First-principles data

ωB97X-D3(BJ) gives the reactant complex of the gas-phase ligand exchange Rh(acac)(cod) + Zn(C2H5)2 → Rh(C2H5)(cod) + Zn(C2H5)(acac) (singlet; acac: acetylacetonate, cod: 1,5-cyclooctadiene) a ΔS with respect to the free reactants at 298 K and 1 bar of -192.2 J/(mol K) and a Σq_Hirshfeld (atoms of reactant 1) of 0.12 e. ωB97X-D3(BJ) gives a gas-phase ligand-exchange intermediate (reactants GaF3 + Al(CH3)2Cl, products GaClF2 + Al(CH3)2F) (singlet, with both the old and the new bonds) a ΔS with respect to the free reactants at 298 K and 1 bar of -168.6 J/(mol K) and a Σq_Hirshfeld (atoms of reactant 1) of -0.12 e. ωB97X-D3(BJ) gives the prereaction complex for MoO2Br2(g) + C6H5OH(g) → MoO2(OC6H5)Br(g) + HBr(g) (singlet; second reactant: a molecular model of a phenolic hydroxyl; surface modeled: an oxidised carbon mask, or a resist) a ΔS with respect to the free reactants at 298 K and 1 bar of -165.5 J/(mol K) and a Σq_Hirshfeld (atoms of reactant 1) of -0.12 e. ωB97X-D3(BJ) gives the reactant complex of the gas-phase reaction HfCpCl3 + SiF(OSiH3)3 → HfCl3F + Si(OSiH3)3(cyclo[CHCHCHCHCH]) (singlet; second reactant: a molecular model of a fluoride; surface modeled: silica) a ΔS with respect to the free reactants at 298 K and 1 bar of -191.6 J/(mol K) and a Σq_Hirshfeld (atoms of reactant 1) of 0.07 e. ωB97X-D3(BJ) gives an intermediate of the gas-phase ligand exchange RhCp(CO)2 + AlCl3 → RhCl(CO)2 + AlCpCl2 (singlet, with both the old and the new bonds) a ΔS with respect to the free reactants at 298 K and 1 bar of -177.2 J/(mol K) and a Σq_Hirshfeld (atoms of reactant 1) of 0.24 e. ωB97X-D3(BJ) gives the product complex of the gas-phase reaction Al(CH3CH(CH3)O)(CH3)2 + SiF(OH)(OSiH3)2 → Al(OSiF(OSiH3)2)(CH3)2 + CH3CH(CH3)OH (singlet; second reactant: a molecular model of a silanol beside a fluoride; surface modeled: silica) a ΔS with respect to the free reactants at 298 K and 1 bar of -231.4 J/(mol K) and a Σq_Hirshfeld (atoms of reactant 1) of 0.15 e. ωB97X-D3(BJ) gives the prereaction complex for the addition MoO2I2(g) + N2H4(g) → MoO(NH2NH)(OH)I2(g) (singlet) a ΔS with respect to the free reactants at 298 K and 1 bar of -167.8 J/(mol K) and a Σq_Hirshfeld (atoms of reactant 1) of -0.27 e. ωB97X-D3(BJ) predicts that the prereaction complex for the ligand exchange NbBr5(g) + AlH(CH3)2(g) → NbHBr4(g) + Al(CH3)2Br(g) (singlet) has a ΔS with respect to the free reactants at 298 K and 1 bar of -162.4 J/(mol K) and a Σq_Hirshfeld (atoms of reactant 1) of 0.28 e.